1. iridium diffusion along the coincidence-site-lattice interface between rhodium (111) and titanium-terminated TiN(111), lattices matched 16:13 by surface cells, in-plane rotation 13.9°, TiN lattice strained to fit by -0.4% and -0.4%: r2SCAN (remark: this method missed its lab check; an idealized interface) substitutional Ir energy relative to the most stable Ir site there 0.00 eV